Simulation summary

crystal, space group, system, theory, cell volume per atom [A^3/atom]
CdAl₂Pd₉, P-3m1, -, HISS, 15
ordered Zr₀.₅Ti₀.₅As, R-3m, -, r2SCAN+SOC, 19
ZnCu₂SiSe₂Te₂, Fmm2, +2% uniaxial deformation along [001], LDA+U, 23
Al₅PtRh₄, P4/mmm, -, PET-MAD-S 1.6 (machine-learned potential), 13